DFT results

Zr5Fe4Rh (P4/mmm) was studied in GGA-PBEsol (remark: without LO-TO splitting), where its highest phonon wavenumber at q = 0 (without LO–TO splitting) equals 251 cm⁻¹. Within GGA-PBEsol, K3InBr4 (I4/mmm) (remark: without LO-TO splitting) is found to have a highest phonon wavenumber at q = 0 (without LO–TO splitting) of 122 cm⁻¹. Al<sub>4</sub>Co<sub>5</sub>Ta (P4/mmm, tetragonal) was studied in MACE-MPA-0 (machine-learned potential) (remark: without LO-TO splitting), where its highest phonon wavenumber at q = 0 (without LO–TO splitting) equals 373 cm⁻¹. TiHf<sub>2</sub>Ge<sub>2</sub> (P4/mbm, tetragonal) was studied in SevenNet-l3i5 (machine-learned potential) (remark: without LO-TO splitting), where its highest phonon wavenumber at q = 0 (without LO–TO splitting) equals 260 cm⁻¹. Within LDA, antimony thiophosphate (SbPS<sub>4</sub>) (C222<sub>1</sub>, orthorhombic) (remark: without LO-TO splitting) is found to have a highest phonon wavenumber at q = 0 (without LO–TO splitting) of 615 cm⁻¹. Within GGA-PBEsol, RaI<sub>4</sub> (P-1, triclinic) (remark: without LO-TO splitting) is found to have a highest phonon wavenumber at q = 0 (without LO–TO splitting) of 165 cm⁻¹. Within MEAM (force field), Al<sub>3</sub>NiCo<sub>3</sub> (R3m, rhombohedral) (remark: doubtful: it relaxed to a cell whose proportions differ from the given one's by over 8%; without LO-TO splitting) is found to have a highest phonon wavenumber at q = 0 (without LO–TO splitting) of 315 cm⁻¹. Mo<sub>8</sub>WTa<sub>2</sub> (C2/m, monoclinic) was studied in PET-OMat-S (machine-learned potential) (remark: without LO-TO splitting), where its highest phonon wavenumber at q = 0 (without LO–TO splitting) equals 250 cm⁻¹. InAu<sub>2</sub>SbBi<sub>2</sub> (R3m, rhombohedral) was studied in r²SCAN (remark: without LO-TO splitting), where its highest phonon wavenumber at q = 0 (without LO–TO splitting) equals 128 cm⁻¹. Within GGA-PBEsol, Ti2Fe (I4/mmm) (remark: without LO-TO splitting) is found to have a highest phonon wavenumber at q = 0 (without LO–TO splitting) of 344 cm⁻¹. CuPdCa<sub>3</sub> (P2<sub>1</sub>/m, monoclinic) was studied in PET-MAD-S 1.6 (machine-learned potential) (remark: without LO-TO splitting), where its highest phonon wavenumber at q = 0 (without LO–TO splitting) equals 220 cm⁻¹. Ni<sub>2</sub>TiHfSi<sub>2</sub> (R3m, rhombohedral) was studied in MACE-MPA-0 (machine-learned potential) (remark: without LO-TO splitting), where its highest phonon wavenumber at q = 0 (without LO–TO splitting) equals 342 cm⁻¹. NiPt<sub>8</sub> (I4/mmm, tetragonal) was studied in GGA-PBEsol (remark: without LO-TO splitting), where its highest phonon wavenumber at q = 0 (without LO–TO splitting) equals 189 cm⁻¹. YNiAl4Ge2 (R-3m) was studied in SevenNet-0 (machine-learned potential) (remark: without LO-TO splitting), where its highest phonon wavenumber at q = 0 (without LO–TO splitting) equals 321 cm⁻¹. Within MACE-MPA-0 (machine-learned potential), NiScLaP<sub>2</sub> (P6<sub>3</sub>mc, hexagonal) (remark: without LO-TO splitting) is found to have a highest phonon wavenumber at q = 0 (without LO–TO splitting) of 293 cm⁻¹. Mo<sub>13</sub>W<sub>2</sub> (P-1, triclinic) was studied in MACE-MPA-0 (machine-learned potential) (remark: without LO-TO splitting), where its highest phonon wavenumber at q = 0 (without LO–TO splitting) equals 241 cm⁻¹.